| Compound | Case | Functional | Remark | Result |
|---|---|---|---|---|
| ZnTe (F-43m) with a substitutional indium concentration of 1.1×10²¹ cm⁻³ (6.25% of the zinc sublattice) | periodic dopant array, charge state q = 0, cell fixed to the undoped r2SCAN+rVV10 lattice, no SOC | HSE06 on r²SCAN geometries | not checked against measurements | calculated band gap of the undoped host 2.283 eV |
| reaction MoH2Cp2* → MoH2(Cp)* + (Cp)* on Mo(110) precovered with 11.4 NH per nm² | 1.75 nm² surface supercell | rev-vdW-DF2 | this method missed its lab check on clean surfaces' barriers | energy of the transition state relative to the gas-phase reactant 1.05 eV |
| the reaction Si3H8* → SiH3SiH2* + SiH3* on Si-terminated NiSi2(111) precovered with 1.7 PF3 per nm² | 1.15 nm² cell | r²SCAN+rVV10//rev-vdW-DF2 | not checked against measurements; an adsorbed state may be short-lived | reaction energy (each species adsorbed separately) -1.28 eV |
| amorphous Si2N2O surface with 1.7 NH2/nm², 3.4 OH/nm² and 3.4 NH/nm² | etch step (*N)(*O)2Si(NH2) + HF(g) + HF(g) → (*N)(*O)2SiF + HF(g) + NH3(g) (HF replacing NH2, with a second HF as the proton's relay), reacting Si: initial d(Si-O) = 1.63, 1.64 Å, d(Si-N) = 1.71, 1.72 Å, 1.71 Å bond broken, 1.18 nm² supercell | rev-vdW-DF2//r²SCAN+rVV10 | not checked against measurements; its edge-sharing tetrahedra may be unusually reactive; one patch of a glass that a learned potential made; one site of one small amorphous model; the surface is metastable, as it has a lower form | reaction energy (from the separated reactants to the separated products) -0.83 eV; reaction energy (from the separated reactants to the adsorbed products, before desorption) -1.91 eV; desorption energy of both gaseous products 1.08 eV |